VCrSe2 (vanadium chromium selenide) (space group No. 115) by HSE06+D3(BJ) → calculated energy band gap 0.00 eV
V3Mo2 intermetallic (space group No. 166), P = 12 GPa by r2SCAN → calculated energy band gap 0.00 eV